Calculated properties

r²SCAN predicts that Pt2ScGe [Pnma] has a shear modulus of 55.4 GPa and a Young's modulus of 149 GPa.